DFT results

Crystal; Space group; Theory; Result
La3Pd7Au2; R-3m; r2SCAN; "absorption of a small sphere in water (400 to 700 nm) 15 μm²/μm³; absorption of a small sphere in water (700 to 1350 nm) 4.7 μm²/μm³"
Nb5W5Mo2; C2/m; r2SCAN; "elastic constant (C11) 419 GPa; elastic constant (C12) 161 GPa; elastic constant (C13) 160 GPa; elastic constant (C22) 370 GPa; elastic constant (C23) 216 GPa; elastic constant (C33) 372 GPa"
Ba2Zn2SbAsF2; P4mm; r2SCAN; mean electron mass 0.19 m_e
Y3ZrAl8; P3m1; r2SCAN; "elastic constant (C11) 198 GPa; elastic constant (C12) 40.0 GPa; elastic constant (C13) 48.0 GPa; elastic constant (C33) 165 GPa; elastic constant (C44) 77.4 GPa; elastic constant (C14) 0.5 GPa"
Ni3Pt; Cmcm; r2SCAN; "states at Fermi level with spin-orbit coupling 1.15 per eV per atom; cohesive energy with spin-orbit coupling 4.72 eV/atom"
Rh5GaSn2; Pbam; r2SCAN; resistivity times mean free path along worst axis 26.2 ×10⁻¹⁶ Ω m²
CuVS2; P63/mmc; r2SCAN; "electron mass (in the ab plane) 0.35 m_e; electron mass (along c) 0.27 m_e"
C14H12N2O4Pb; P-1; r2SCAN+rVV10; "field gradient Vzz (Pb) -19.1 ×10²¹ V/m²; field gradient's asymmetry (Pb) 0.97"
Cd4Te3Se; R3m; r2SCAN+rVV10; "electron density of states mass 0.10 m_e; effective density of conduction states at 300 K 7.9e+17 per cm³; distance to the next conduction band 1.22 eV; hole mass 0.67 m_e; hole density of states mass 1.4 m_e; effective density of valence states at 300 K 4.1e+19 per cm³"
EuMnI4; P2/m; r2SCAN+U; "mean spins with what they induce (Eu) 6.96 μB; mean spins with what they induce (Mn) 4.98 μB"
YCuSi3; P2/m; r2SCAN; calculated band gap 0.00 eV
BaZnIn2Sn; Imm2; r2SCAN; "reflectance (450 nm) 61 %; reflectance (550 nm) 58 %; reflectance (633 nm) 58 %; reflectance (650 nm) 58 %"